DFT results

Crystal, Space group, Case, Functional, Remark, Isotropic part of the ²⁵Mg hyperfine tensor [MHz], Anisotropic ²⁵Mg hyperfine coupling constant b (A∥ = a + 2b) [MHz]
low quartz (SiO2), -, "Mg–S defect pair (Mg_Si–S_O), charge +1, spin 1/2, about C1 symmetry, nucleus: Mg with 4 O at 1.84 to 2.16 Å, part of the defect, 3.45 Å from the atom with the most spin", HSE06, this charge is never the stable one; the isotropic part lacks core polarization, 0.66, -0.12
MgO, Fm-3m, "N on O's site next to interstitial H, charge -1, spin 1/2, about Cs symmetry, nucleus: Mg with 1 H at 1.87 Å and 6 O at 2.07 to 2.19 Å, 1.87 Å from the atom with the most spin", DD-PBE0 on HSE06 geometries, this charge is never the stable one; the isotropic part lacks core polarization, 2.42, -0.73
4H-SiC, -, "C–Mg defect pair (C_Si–Mg_Si), 4H polytype, charge 0, spin 1, on the hexagonal site of Si and the quasi-cubic site of Si, about C1 symmetry, nucleus: Mg with 4 C at 2.09 to 2.21 Å, part of the defect, 3.12 Å from the atom with the most spin", PBEsol on HSE06 geometries, the ground state is unsure; the isotropic part lacks core polarization, 1.81, -1.21
ferroelectric orthorhombic HfO2, -, "Mg–vacancy defect pair (Mg_Hf–Vac_O), charge +1, spin 1/2, on the O site with 3 Hf at a mean 2.10 Å, about C1 symmetry, nucleus: Mg with 6 O at 2.05 to 2.27 Å, part of the defect, 2.24 Å from the atom with the most spin", PBEsol on HSE06 geometries, this charge is never the stable one; the electron may be partly the host's own; the isotropic part lacks core polarization, 1.58, -0.20
InGaZnO4, P2/m, "Li–Mg defect pair (Li_Zn–Mg_Zn), Ga and Zn ordered in rows, charge +1, spin 1, about Cs symmetry, nucleus: Mg with 5 O at 1.97 to 2.17 Å, part of the defect, 4.11 Å from the atom with the most spin", PBEsol on HSE06 geometries, the isotropic part lacks core polarization, 0.12, -0.05
c-In2O3, -, "Mg–Ti defect pair (Mg_In–Ti_In), charge +1, spin 1/2, on the In site with 6 O at a mean 2.18 Å and the In site with 6 O at a mean 2.19 Å, about C1 symmetry, nucleus: Mg with 6 O at 2.07 to 2.48 Å, part of the defect, 2.48 Å from the atom with the most spin", DD-PBE0 on HSE06 geometries, "a lower, rearranged state exists; the isotropic part lacks core polarization", 0.56, -0.16
cubic diamond (C), -, "Mg–O defect pair (Mg_C–O_C), charge +2, spin 1, about C3v symmetry, nucleus: Mg with 1 O at 1.77 Å and 11 C at 1.87 to 2.57 Å, part of the defect, 1.87 Å from the atom with the most spin", r2SCAN on HSE06 geometries, the isotropic part lacks core polarization, 10.5, 3.14